Simulation summary

Compound & Theory & Remark & Thermodynamic threshold energy at 0 K [eV] \\
\hline
the gas-phase ion-pair formation e⁻ + MoO2H2 → Mo(O)H2⁺ + O⁻ + e⁻ & CCSD(T)//ωB97X-D3(BJ) & not checked against measurements; some of this molecule's thresholds have a large triples correction & 13.48 \\